crystal & space group & theory & remark & energy of mixing ΔE$_{mix}$ (reference states: Cs$_{2}$CuMnCl$_{6}$ and Cs$_{2}$CuMnI$_{6}$, both in space group I4/mmm) [meV per atom] \\
\hline
MnCuCs$_{2}$I$_{5}$Cl & Fmm2, #42 & M06-SX & doubtful: it includes the strain energy of another functional's geometry & 16.34 \\
MnCuCs$_{2}$I$_{2}$Cl$_{4}$ & Fmmm, #69 & TM & doubtful: it includes the strain energy of another functional's geometry & 37.85 \\